Formula, Symmetry, Method, Magnetisation μ₀M with spins free to rotate [T], Resultant moment per magnetic site with spin orientations relaxed [μB]
CLu2MnN2O3, P-6m2, r2SCAN+rVV10, 0.00, 0.00